DFT results

| compound | symmetry | case | theory | remark | result | expt. |
|---|---|---|---|---|---|---|
| SrSn₂Se₃ | Immm | - | PET-OMAD-S (machine-learned potential) | without LO-TO splitting | highest optical phonon frequency at Γ 173 cm-1 | - |
| FeAlSe3 | Cmc21 | - | SevenNet-l3i5 (machine-learned potential) | doubtful: it relaxed to a cell whose proportions differ from the given one's by over 8% | incompressibility 37 GPa | - |
| Mg₂C₃ | Pnnm | -1% biaxial strain in the (001) plane | r²SCAN | - | energy difference ΔE with respect to the unstrained lattice 1.689 meV per atom; mean in-plane stress σ_∥ (positive = tensile) -2.102 GPa | - |
| alpha-ThSi2-type CaSi₂ | - | - | GGA-PBEsol | - | theoretical band-gap energy 0.00 eV | band gap 0 eV (α-ThSi2 type, a metal, no gap) |
| CIN | P4/nmm | - | OFR2 | - | electron effective mass m* 1.07 m_0 | - |
| RbNbO₃ | R3m | - | GGA-PBEsol | - | E_form -2.56 eV atom⁻¹ | - |
| Cu₃AsS₂Se₂ | Fmm2 | +2.4% biaxial strain in the (100) plane | r²SCAN | - | maximum first-shell bond length around selenium 2.452 Å; out-of-plane strain normal to (100) -1.859 % | - |
| HgSc₄P₄Te | R3m | - | HSE | - | volume 20.4 Å^3/atom | - |
| Hf₂Ta₃N₄ | P3̄m1 | - | WC | - | electronic DOS in a window of about ±0.2 eV centered on the Fermi energy 0.304 states/eV per atom | - |
| Li₃In | I4/mmm | - | HSE | - | transverse acoustic velocity v_T in polycrystalline form 2.199 km/s; Debye temperature from elastic constants 275.9 K | - |
| Mg₂TaN₃ | C2/c | -0.75% uniaxial strain along [010] | r²SCAN | - | volume 12.2 Å^3/atom | - |
| In4B3As7 | R3m | - | PET-OMAD-S (machine-learned potential) | without LO-TO splitting | highest optical phonon frequency at Γ 610 cm-1 | - |